With PBE, we obtain for STeZn2 (space group P-4m2, #115) a theoretical density of 4.897 g/cc, an average distance from each atom to its closest neighbor of 2.473 angstrom, a unit-cell edge length a of 4.122 angstrom, a unit-cell edge length c of 5.797 angstrom and a ⟨d⟩ from the Zn site to its 4 NNs of 2.524 angstrom. Calculations on BrCs4N (space group P-43m, #215) with PBEsol yield a theoretical density of 2.618 g/cc, an average distance from each atom to its closest neighbor of 2.892 angstrom, a unit-cell edge length a of 7.349 angstrom and an average distance from the Cs site to its first coordination shell of 2.747 angstrom. With PBE+D3(BJ), we obtain for SeSnTe (space group P-3m1, #164) a theoretical density of 6.365 g/cc, an average distance from each atom to its closest neighbor of 2.872 angstrom, a unit-cell edge length a of 3.946 angstrom, a unit-cell edge length c of 12.59 angstrom and a ⟨d⟩ from the Sn site to its 6 NNs of 3.005 angstrom. With rev-vdW-DF2, we obtain for Ge2S5Sc2 (space group P-3m1, #164) a theoretical density of 3.534 g/cc, an average distance from each atom to its closest neighbor of 2.597 angstrom, a unit-cell edge length a of 3.760 angstrom, a unit-cell edge length c of 15.18 angstrom and an average distance from the S site to its first coordination shell of 2.654 angstrom.